Computed values

1. Cr(CO)6 adsorbed on bare W(110), coverage 0.88 per nm², intact: r2SCAN+rVV10 (remark: at best metastable, as a reacted form is lower in r2SCAN+rVV10) shortest Cr_ads–W_surf bond distance 2.74 Å, shortest C_ads–W_surf bond distance 2.13 Å, shortest O_ads–W_surf bond distance 2.11 Å, largest change in d(C–O) from the free to the adsorbed molecule 0.232 Å, largest change in d(Cr–C) from the free to the adsorbed molecule 0.133 Å